## the reaction HCOOH* → HCO* + OH* on Rh(211) precovered with 1.7 (Cp) per nm², 1.78 nm² cell
optB88-vdW//rev-vdW-DF2 results
remark: the same calculation in rev-vdW-DF2 missed its lab check on clean surfaces' barriers; the search may have missed a lower arrangement of the layer
activation barrier from the adsorbed reactant: 0.61 eV
reverse activation barrier from the separately adsorbed products: 1.15 eV

## reaction Ir(EtCp)(chd)* → Ir(cyclo[C(CHCH3)CHCHCHCH])(chd)* + H* on Ir(211), chd: 1,3-cyclohexadiene
r²SCAN+rVV10//rev-vdW-DF2 results
remark: the same calculation in rev-vdW-DF2 missed its lab check; an adsorbate's ring lies on the surface, and has nearly left its metal; the saddle is mainly another motion than the bond's breaking
activation barrier from the adsorbed reactant: 0.26 eV

## reaction Ru(C6H6)(tmm)* → Ru(tmm)* + C6H6* on Ru(0001) precovered with 10.1 H per nm², 1.59 nm² cell, tmm: trimethylenemethane
RPBE//rev-vdW-DF2 results
remark: the search may have missed a lower arrangement of the layer; DFT didn't follow the whole path; the reactant is unbound in this method, so this means little
activation barrier from the adsorbed reactant: 0.86 eV